DFT (PBE) predicts that orthorhombic ZrCu4Ga2Al6 [Immm, #71] has an atomic volume of 14.9 Å^3/atom.
PBEsol gives BN: monolayer hexagonal BN with 2 B and 2 O added, and 1 N removed, structure 6a1f10 a relative energy (starting structure = 0) of -0.34 eV.
r2SCAN meta-GGA gives Si: silicon with 1 C, 1 O, 1 Si and 1 H added, structure 779ead a relative energy (starting structure = 0) of -4.06 eV.
r2SCAN+rVV10 gives K2PdP2 [I41/amd] a heat of formation of -0.56 eV atom⁻¹.
r2SCAN predicts that BP:Be ([Be] = 10^19 cm⁻³, growth temperature 1100 °C, anion share 0.4) (remark: an upper limit) has a log₁₀ of the concentration of compensating charges in cm⁻³ of 12.
r2SCAN meta-GGA predicts that tetragonal Rh5Te [P4/nmm, #129] has a D_calc of 10.22 g/cm^3, an energy relative to the most stable decomposition products of 27 meV atom⁻¹, a cohesive energy of 5.01 eV atom⁻¹ and an electronic DOS g(EF) of 0.80 per eV per atom.
r2SCAN meta-GGA predicts that TlV6S8 [P-3] has a net spin moment of 0.00 μB per atom.
r2SCAN+rVV10 gives the (011) surface plane of orthorhombic SiSeS [I212121, #24] a specific surface energy of 0.78 J m-2.